Relaxed structures from a DFT study of the reaction PH3(g) + CH3* → PH2* + CH4(g) (exchange with a surface group; the molecule's H atom bonds to the surface group's C atom, and the rest of the molecule stays on the surface) at a surface In atom at the trench's edge on otherwise clean InAs(001)-β2(2×4)

They can include metastable forms and reference structures, such as a clean host or a free molecule. Learned potentials proposed many of the starting structures, and made any amorphous part.

A slab (As56H27In44P), relaxed in r2SCAN+rVV10 with the first 56 atoms held:
128
Lattice="17.2042 0 0 0 17.2042 0 0 0 25" pbc="T T F"
H 0.987 0 6
H 3.314 0 6
H 7.615 0 6
H 9.589 0 6
H 11.916 0 6
H 16.217 0 6
H 3.314 4.301 6
H 5.288 4.301 6
H 7.615 4.301 6
H 11.916 4.301 6
H 13.89 4.301 6
H 16.217 4.301 6
H 0.987 8.602 6
H 3.314 8.602 6
H 7.615 8.602 6
H 9.589 8.602 6
H 11.916 8.602 6
H 16.217 8.602 6
H 3.314 12.903 6
H 5.288 12.903 6
H 7.615 12.903 6
H 11.916 12.903 6
H 13.89 12.903 6
H 16.217 12.903 6
As 2.15 0 6.994
As 6.452 0 6.994
As 10.753 0 6.994
As 15.054 0 6.994
As 2.15 4.301 6.994
As 6.452 4.301 6.994
As 10.753 4.301 6.994
As 15.054 4.301 6.994
As 2.15 8.602 6.994
As 6.452 8.602 6.994
As 10.753 8.602 6.994
As 15.054 8.602 6.994
As 2.15 12.903 6.994
As 6.452 12.903 6.994
As 10.753 12.903 6.994
As 15.054 12.903 6.994
In 2.15 2.15 8.514
In 6.452 2.15 8.514
In 10.753 2.15 8.514
In 15.054 2.15 8.514
In 2.15 6.452 8.514
In 6.452 6.452 8.514
In 10.753 6.452 8.514
In 15.054 6.452 8.514
In 2.15 10.753 8.514
In 6.452 10.753 8.514
In 10.753 10.753 8.514
In 15.054 10.753 8.514
In 2.15 15.054 8.514
In 6.452 15.054 8.514
In 10.753 15.054 8.514
In 15.054 15.054 8.514
As 12.895 2.089 9.974
As 4.324 2.165 10.024
As 8.618 2.249 10.021
As 0.049 2.253 9.957
As 8.622 6.321 10.03
As 4.325 6.416 10.03
As 12.899 10.724 9.962
As 4.324 10.786 10.025
As 0.049 10.859 9.962
As 8.62 10.871 10.026
As 4.326 15.025 10.027
As 8.624 14.998 10.039
As 12.968 6.428 10.137
As 17.192 6.41 10.127
As 17.193 15.015 10.122
As 12.97 15.056 10.137
In 8.69 8.592 11.318
In 8.74 0.039 11.437
In 4.374 8.604 11.446
In 16.965 0.122 11.459
In 13.364 8.676 11.514
In 16.973 8.726 11.456
In 4.388 17.198 11.474
In 13.265 0.065 11.612
In 13.119 4.155 11.62
In 4.412 4.283 11.625
In 13.169 12.795 11.587
In 4.429 12.907 11.634
In 17.105 4.221 11.693
In 8.697 4.269 11.726
In 17.13 12.835 11.693
In 8.677 12.936 11.696
As 10.968 8.681 12.742
As 2.086 0.009 12.823
As 2.084 8.627 12.827
As 6.569 8.605 12.837
As 10.938 0.097 12.904
As 6.564 17.191 12.861
As 10.873 4.135 13.24
As 2.227 4.278 13.193
As 15.117 12.017 13.247
As 2.244 12.915 13.2
As 10.89 12.948 13.209
As 15.18 0.902 13.25
As 15.107 3.407 13.253
As 6.523 4.228 13.308
As 15.175 9.516 13.25
As 6.532 12.913 13.324
In 10.493 6.539 14.094
In 2.871 1.972 14.348
In 2.804 6.605 14.296
In 2.875 10.609 14.322
In 10.234 10.651 14.289
In 2.882 15.234 14.32
In 10.181 15.264 14.337
In 6.309 6.611 14.517
In 6.517 10.526 14.625
In 6.571 1.849 14.712
In 6.542 15.3 14.686
In 10.696 1.885 14.875
H 13.602 1.55 15.549
As 8.613 7.475 15.745
As 4.387 7.354 16.224
As 4.447 9.835 16.232
As 8.658 9.892 16.21
As 4.421 1.237 16.263
As 8.581 1.207 16.319
As 8.619 15.933 16.295
As 4.426 15.957 16.256
P 12.699 2.257 16.39
H 8.856 6.944 17.138
H 12.379 1.097 17.152
